{"compound": "Ga2AlAs3", "space_group": "Cm", "system": "under -1% of biaxial strain in the (001) plane", "method": "PBE0", "calculated largest eigenvalue gap in the neighborhood of the Fermi level [eV]": 2.726, "calculated occupied-unoccupied gap [eV]": 2.726}
{"compound": "CrMoB4", "space_group": "Immm", "method": "DFT (PBEsol)", "volume [Å3/atom]": 8}